Formula & Space group & Case & Theory & Remark & Highest zone-center phonon [cm⁻¹] \\
\hline
Mg-Pd compound MgPd5 & Cmmm, #65 & biaxial ε_∥ = -1.2%, (001) plane & PBEsol & without LO-TO splitting & 279 \\